Simulation summary

| compound | symmetry | system | theory | density of states within about 0.2 eV of the Fermi level [states/eV per atom] | energy relative to the unstrained cell [meV/atom] | mean in-plane stress, positive in tension [GPa] |
|---|---|---|---|---|---|---|
| Au2Nb3 | I4/mmm | +1.2% isotropic strain within the (001) plane | mBEEF | 0.636 | 4.270 | 3.471 |